We ran r2SCAN+rVV10 on Rb3NaTh2S6 (space group C2/m) and found that its specific heat at constant volume at 298 K is 0.303 kJ/(kg K).